| Formula | Space group | Case | Theory | Result |
|---|---|---|---|---|
| SnHfSi2O8 | Imm2 | -0.8% biaxial strain in the (001) plane | r2SCAN | longest Hf–neighbour distance in the first coordination sphere 2.066 angstrom; strain perpendicular to the (001) plane 0.449 % |
| SnHfS2Se2 | P2/m | -0.5% (100) biaxial strain | PBE+D3(BJ) | longest Hf–neighbour distance in the first coordination sphere 2.717 angstrom; strain perpendicular to the (100) plane 0.455 % |
| HfSi2O6 | C222 | - | PBE | longest Hf–neighbour distance in the first coordination sphere 1.947 angstrom |
| Hf6CN3 | Pm | -0.75% (100) biaxial strain | r2SCAN | longest Hf–neighbour distance in the first coordination sphere 2.289 angstrom; strain perpendicular to the (100) plane 0.339 % |
| HfTi5CN5 | Cm | +1% uniaxial strain parallel to [100] | PBE | longest Hf–neighbour distance in the first coordination sphere 2.228 angstrom; avg. transverse strain ε_T -0.180 % |
| HfZrNb2N4 | P2/m | +1.6% biaxial strain in the (001) plane | PBEsol | longest Hf–neighbour distance in the first coordination sphere 2.220 angstrom; strain perpendicular to the (001) plane -1.467 % |
| Ti3HfO8 | Immm | +2% uniaxial strain parallel to [010] | PBE | longest Hf–neighbour distance in the first coordination sphere 2.122 angstrom; avg. transverse strain ε_T -0.192 % |
| Zr4Hf3N7 | C2/m | +2% biaxial strain in the (001) plane | r2SCAN | longest Hf–neighbour distance in the first coordination sphere 2.291 angstrom; strain perpendicular to the (001) plane -1.415 % |
| Hf3TiC4 | Cmmm | - | PBE | longest Hf–neighbour distance in the first coordination sphere 2.323 angstrom |
| HfZrGe2O8 | C2/m | +1% uniaxial strain along [010] | PBE | longest Hf–neighbour distance in the first coordination sphere 2.111 angstrom; avg. transverse strain ε_T -0.321 % |
| Ni5Co5HfCa | Cmm2 | - | LDA | longest Hf–neighbour distance in the first coordination sphere 3.068 angstrom |
| Ti2ZrHfO8 | Pm | -0.8% (001) biaxial strain | PBE | longest Hf–neighbour distance in the first coordination sphere 2.108 angstrom; strain perpendicular to the (001) plane 1.305 % |
| HfTiNb2N4 | P2/m | +1.5% biaxial strain in the (001) plane | r2SCAN | longest Hf–neighbour distance in the first coordination sphere 2.201 angstrom; strain perpendicular to the (001) plane -1.461 % |
| HfW2TiSi4 | Pmm2 | +1.2% (001) biaxial strain | LDA | longest Hf–neighbour distance in the first coordination sphere 3.004 angstrom; strain perpendicular to the (001) plane -1.065 % |
| VHfO4 | Pc | -0.75% (010) biaxial strain | PBEsol | longest Hf–neighbour distance in the first coordination sphere 2.213 angstrom; strain perpendicular to the (010) plane 0.850 % |
| TiNb2HfO8 | Cmm2 | -1.5% uniaxial strain parallel to [001] | PBEsol | longest Hf–neighbour distance in the first coordination sphere 2.081 angstrom; avg. transverse strain ε_T 0.487 % |
| ZrHfN | Pm | -1.5% (001) biaxial strain | r2SCAN | longest Hf–neighbour distance in the first coordination sphere 2.242 angstrom; strain perpendicular to the (001) plane 0.362 % |
| Sn3HfO8 | Cmmm | under 4.5 GPa | r2SCAN | longest Hf–neighbour distance in the first coordination sphere 2.188 angstrom; relative change in volume ΔV/V_0 -1.795 % |
| Hf4S5Te3 | Pm | -1.5% uniaxial strain along [010] | PBE+D3(BJ) | longest Hf–neighbour distance in the first coordination sphere 2.894 angstrom; avg. transverse strain ε_T 0.276 % |
| Cs2HfS3 | P21/m | -1.5% uniaxial strain along [001] | PBEsol | longest Hf–neighbour distance in the first coordination sphere 2.694 angstrom; avg. transverse strain ε_T 0.400 % |
| Ti2NbHfO8 | Pmmm | under 16 GPa | r2SCAN | longest Hf–neighbour distance in the first coordination sphere 2.023 angstrom; relative change in volume ΔV/V_0 -5.763 % |
| SnTiHf2O8 | Immm | +0.75% uniaxial strain parallel to [010] | PBEsol | longest Hf–neighbour distance in the first coordination sphere 2.085 angstrom; avg. transverse strain ε_T -0.118 % |
| Ti8Hf | Amm2 | +2% (001) biaxial strain | PBEsol | longest Hf–neighbour distance in the first coordination sphere 3.055 angstrom; strain perpendicular to the (001) plane -1.366 % |
| Zr3HfO8 | Amm2 | +1.5% uniaxial strain parallel to [100] | PBEsol | longest Hf–neighbour distance in the first coordination sphere 2.074 angstrom; avg. transverse strain ε_T -0.493 % |
| ZrHf5CN5 | Cm | -0.8% uniaxial strain parallel to [001] | r2SCAN | longest Hf–neighbour distance in the first coordination sphere 2.318 angstrom; avg. transverse strain ε_T 0.208 % |
| HfO2 | Pca21 | -0.5% uniaxial strain along [100] | PBE | longest Hf–neighbour distance in the first coordination sphere 2.254 angstrom; avg. transverse strain ε_T 0.113 % |
| Ti2NbHfSi4 | Pmmm | +1.5% (100) biaxial strain | PBEsol | longest Hf–neighbour distance in the first coordination sphere 3.005 angstrom; strain perpendicular to the (100) plane -1.367 % |
| Hf2ZrTiO8 | P2/m | +0.5% uniaxial strain along [001] | PBEsol | longest Hf–neighbour distance in the first coordination sphere 2.083 angstrom; avg. transverse strain ε_T -0.191 % |
| WHfO5 | Pmn2_1 | under 5 GPa | PBE | longest Hf–neighbour distance in the first coordination sphere 2.102 angstrom; relative change in volume ΔV/V_0 -2.944 % |
| HfSn2GeSi2N8 | Cm | -1.6% uniaxial strain parallel to [001] | PBEsol | longest Hf–neighbour distance in the first coordination sphere 2.218 angstrom; avg. transverse strain ε_T 0.344 % |
| ZrHf3Se5Te3 | Pm | -4.5% (001) biaxial strain | PBE+D3(BJ) | longest Hf–neighbour distance in the first coordination sphere 2.870 angstrom; strain perpendicular to the (001) plane 2.149 % |
| HfTi3Si4 | Pmmm | - | PBE | longest Hf–neighbour distance in the first coordination sphere 2.915 angstrom |